Calculated properties

r²SCAN predicts that an In atom (bonded to 5 O; 2.50 Å from the defect) at an O vacancy holding two H (charge +2; as one H on metal and a hydroxyl; the missing O was bonded to 2 In and 2 Ga; nearest metals Ga at 1.8 Å, Ga at 2.2 Å, In at 2.4 Å, In at 2.5 Å and Zn at 3.5 Å) in amorphous In-Ga-Zn oxide (In:Ga:Zn = 4:2:3) (remark: such values missed their lab check, which had only other elements; a learned potential made the glass) has a quadrupole coupling constant C_Q of ¹¹⁵In of -113 MHz and a quadrupolar asymmetry parameter ηQ of 0.66.
HSE06 on r2SCAN geometries gives an In atom (neighbours O at 2.04, 2.07, 2.07 and 2.12 Å; nearest metal Zn at 3.23 Å; 2.21 Å from the defect) at an O vacancy (charge +2; the missing O was bonded to 3 In and 1 Zn; nearest metals In at 2.2 Å, In at 2.6 Å, Zn at 2.7 Å, In at 2.7 Å and In at 3.3 Å) in amorphous In-Ga-Zn oxide (In:Ga:Zn = 2:1:1) (remark: such values missed their lab check, which had only other elements; a learned potential made the glass; includes a lasting rearrangement of the glass) a quadrupole coupling constant C_Q of ¹¹⁵In of 313 MHz and a quadrupolar asymmetry parameter ηQ of 0.27.
r²SCAN gives an In atom (bonded to 4 O; to 5 O without the defect; 2.16 Å from the defect) at an O vacancy (charge 0; the missing O was bonded to 3 In and 1 Ga; nearest metals In at 1.6 Å, In at 2.2 Å, In at 2.5 Å, Ga at 2.6 Å and Zn at 3.4 Å) in a-InGaZnO4 at a low density of 4.75 g/cm³ (remark: such values missed their lab check, which had only other elements; a learned potential made the glass) a quadrupole coupling constant C_Q of ¹¹⁵In of -156 MHz and a quadrupolar asymmetry parameter ηQ of 0.39.
r²SCAN predicts that an In atom (bonded to 5 O; 2.65 Å from the defect) at an O vacancy holding two H (charge 0; as two H on metals; the missing O was bonded to 1 In and 2 Ga; nearest metals Ga at 1.9 Å, Ga at 2.0 Å, In at 2.2 Å, In at 3.5 Å and Ga at 3.7 Å) in amorphous In-Ga oxide (In:Ga = 1:1) (remark: such values missed their lab check, which had only other elements; a learned potential made the glass; the sign means little, as η is near 1) has a quadrupole coupling constant C_Q of ¹¹⁵In of 296 MHz and a quadrupolar asymmetry parameter ηQ of 0.91.
HSE06 on r2SCAN geometries gives an In atom (neighbours O at 2.05, 2.17, 2.19, 2.21 and 2.37 Å; H at 1.89 Å; nearest metal Ga at 3.11 Å; 1.89 Å from the defect) at an O vacancy holding two H (charge +2; as one H on metal and a hydroxyl; the missing O was bonded to 3 In and 1 Ga; nearest metals In at 2.1 Å, Ga at 2.1 Å, In at 2.4 Å, In at 2.6 Å and In at 3.3 Å) in amorphous In-Ga-O with In:Ga = 2:1 (remark: such values missed their lab check, which had only other elements; a learned potential made the glass) a quadrupole coupling constant C_Q of ¹¹⁵In of -253 MHz and a quadrupolar asymmetry parameter ηQ of 0.60.
LAK on r2SCAN geometries predicts that an In atom (bonded to 5 O and 1 H; to 6 O without the defect; 2.05 Å from the defect) at an O vacancy holding one H (charge +1; as H on metal; the missing O was bonded to 3 In and 1 Zn; nearest metals Zn at 1.8 Å, In at 2.2 Å, In at 2.3 Å, In at 2.5 Å and In at 3.6 Å) in amorphous phase of In-Ga-Zn-O with 5:1:3 cation stoichiometry (remark: such values missed their lab check, which had only other elements; a learned potential made the glass) has a quadrupole coupling constant C_Q of ¹¹⁵In of -228 MHz.
HSE06 on r2SCAN geometries predicts that an In atom (bonded to 5 O; to 6 O without the defect; 2.19 Å from the defect) at an O vacancy (charge +2; the missing O was bonded to 2 In and 2 Zn; nearest metals Zn at 1.9 Å, In at 2.2 Å, In at 2.3 Å, Zn at 2.5 Å and In at 3.6 Å) in amorphous phase of In-Ga-Zn-O with 3:1:2 cation stoichiometry (remark: such values missed their lab check, which had only other elements; a learned potential made the glass; the sign means little, as η is near 1) has a quadrupole coupling constant C_Q of ¹¹⁵In of -332 MHz.
HSE06 on r2SCAN geometries predicts that an In atom (bonded to 6 O at 2.10 to 2.52 Å) in amorphous phase of In-Ga-Zn-O with 10:1:1 cation stoichiometry (defect-free, melt-quenched sample 4) (remark: such values missed their lab check, which had only other elements; a learned potential made the glass) has a quadrupole coupling constant C_Q of ¹¹⁵In of 249 MHz.
r²SCAN predicts that an In atom (bonded to 6 O; 3.91 Å from the defect) at an O vacancy holding two H (charge 0; as two H on metals; the missing O was bonded to 4 In; nearest metals In at 2.1 Å, In at 2.2 Å, In at 2.2 Å, In at 2.3 Å and Zn at 3.5 Å) in amorphous In-Zn-O with In:Zn = 1:1 (remark: such values missed their lab check, which had only other elements; a learned potential made the glass) has a quadrupole coupling constant C_Q of ¹¹⁵In of 201 MHz and a quadrupolar asymmetry parameter ηQ of 0.55.
r²SCAN gives an In atom (bonded to 6 O; 3.16 Å from the defect) at interstitial H (charge -1; as H on metal; nearest metals Zn at 1.7 Å, In at 1.8 Å, Zn at 3.0 Å, In at 3.2 Å and In at 3.3 Å) in amorphous In-Zn-O with In:Zn = 2:1 (remark: such values missed their lab check, which had only other elements; a learned potential made the glass; usually not the lowest form at this charge; the sign means little, as η is near 1) a quadrupole coupling constant C_Q of ¹¹⁵In of 174 MHz and a quadrupolar asymmetry parameter ηQ of 0.90.
r²SCAN predicts that an In atom (bonded to 5 O; to 6 O without the defect; 2.29 Å from the defect) at an O vacancy (charge 0; the missing O was bonded to 1 In and 3 Zn; nearest metals Zn at 1.5 Å, Zn at 1.7 Å, Zn at 1.8 Å, In at 2.3 Å and Zn at 3.3 Å) in amorphous phase of In-Ga-Zn-O with 1:1:4 cation stoichiometry (remark: such values missed their lab check, which had only other elements; a learned potential made the glass) has a quadrupole coupling constant C_Q of ¹¹⁵In of -391 MHz and a quadrupolar asymmetry parameter ηQ of 0.43.
LAK on r2SCAN geometries predicts that an In atom (bonded to 6 O; 3.92 Å from the defect) at interstitial H (charge +1; as a hydroxyl; nearest metals Ga at 2.5 Å, Zn at 2.7 Å, In at 2.8 Å, Ga at 3.4 Å and Ga at 3.4 Å) in amorphous phase of In-Ga-Zn-O with 1:3:2 cation stoichiometry (remark: such values missed their lab check, which had only other elements; a learned potential made the glass) has a quadrupole coupling constant C_Q of ¹¹⁵In of 333 MHz.
LAK on r2SCAN geometries predicts that an In atom (bonded to 5 O at 2.14 to 2.28 Å) in amorphous phase of In-Ga-Zn-O with 2:1:3 cation stoichiometry (defect-free, melt-quenched sample 1) (remark: such values missed their lab check, which had only other elements; a learned potential made the glass) has a quadrupole coupling constant C_Q of ¹¹⁵In of 219 MHz.
LAK on r2SCAN geometries predicts that an In atom (bonded to 6 O; 3.90 Å from the defect) at an O vacancy holding two H (charge +2; as one H on metal and a hydroxyl; the missing O was bonded to 4 In and 1 Zn; nearest metals Zn at 2.0 Å, In at 2.3 Å, In at 2.6 Å, In at 2.7 Å and In at 2.8 Å) in amorphous In-Zn-O with In:Zn = 5:1 (remark: such values missed their lab check, which had only other elements; a learned potential made the glass) has a quadrupole coupling constant C_Q of ¹¹⁵In of -162 MHz.
HSE06 on r2SCAN geometries predicts that an In atom (bonded to 5 O; 3.90 Å from the defect) at an O vacancy (charge +2; the missing O was bonded to 3 In; nearest metals In at 2.5 Å, In at 2.9 Å, In at 3.2 Å, In at 3.6 Å and In at 3.8 Å) in In2O3 (amorphous) (remark: such values missed their lab check, which had only other elements; a learned potential made the glass; includes a lasting rearrangement of the glass) has a quadrupole coupling constant C_Q of ¹¹⁵In of -227 MHz.
r2SCAN with semicore states predicts that an In atom (bonded to 5 O at 2.02 to 2.35 Å) in amorphous In-Ga-O with In:Ga = 3:1 (defect-free, melt-quenched sample 1) (remark: such values missed their lab check, which had only other elements; a learned potential made the glass) has a quadrupole coupling constant C_Q of ¹¹⁵In of -208 MHz.
r²SCAN predicts that an In atom (with a share of the trapped electrons; neighbours O at 2.21, 2.28, 2.32, 2.33 and 2.36 Å; nearest metal Ga at 3.23 Å; 1.97 Å from the defect) at an O vacancy (charge 0; the missing O was bonded to 3 In and 1 Zn; nearest metals In at 1.9 Å, In at 2.0 Å, In at 2.4 Å, Zn at 2.7 Å and Ga at 3.6 Å) in amorphous phase of In-Ga-Zn-O with 4:1:1 cation stoichiometry (remark: such values missed their lab check, which had only other elements; a learned potential made the glass; it may ionize in a larger cell; the sign means little, as η is near 1) has a quadrupole coupling constant C_Q of ¹¹⁵In of -105 MHz and a quadrupolar asymmetry parameter ηQ of 0.98.
HSE06 on r2SCAN geometries predicts that an In atom (bonded to 6 O at 2.07 to 2.38 Å) in amorphous phase of In-Ga-Zn-O with 2:2:1 cation stoichiometry (defect-free, melt-quenched sample 4) (remark: such values missed their lab check, which had only other elements; a learned potential made the glass) has a quadrupole coupling constant C_Q of ¹¹⁵In of 301 MHz.
r²SCAN predicts that an In atom (bonded to 5 O; to 6 O without the defect; 3.31 Å from the defect) at interstitial H (charge +1; as a hydroxyl; nearest metals Ga at 2.4 Å, Zn at 2.5 Å, Ga at 3.2 Å, In at 3.3 Å and In at 3.6 Å) in amorphous phase of In-Ga-Zn-O with 1:1:2 cation stoichiometry (remark: such values missed their lab check, which had only other elements; a learned potential made the glass) has a quadrupole coupling constant C_Q of ¹¹⁵In of 298 MHz and a quadrupolar asymmetry parameter ηQ of 0.19.